DFT results

Sr3CaSO3 (Amm2) was studied in r²SCAN+D3(BJ)-ATM (remark: doubtful: the cell and its end members may not have kept one structure), where its energy of mixing from Sr3CaO4 and Sr3CaS4 in the Cmmm structure equals 124.7 meV/atom.